At the r²SCAN level, Ca2Rh4GeAs3 (space group P-4m2) shows an electrons per atom (filled shells, As 4s) of 1.6, a band centre from the Fermi level (filled shells, As 4s) of -12.13 eV, an electrons per atom (filled shells, As 4p) of 3.7 and a band centre from the Fermi level (filled shells, As 4p) of -4.41 eV.

According to r²SCAN, Ba2Au3Ga (space group Pmm2) has an electrons per atom (filled shells, Ba 5p) of 6.0, a band centre from the Fermi level (filled shells, Ba 5p) of -13.91 eV, an electrons per atom (filled shells, Au 5d) of 9.8, a band centre from the Fermi level (filled shells, Au 5d) of -4.61 eV, an electrons per atom (filled shells, Ga 4s) of 1.6 and a band centre from the Fermi level (filled shells, Ga 4s) of -6.18 eV.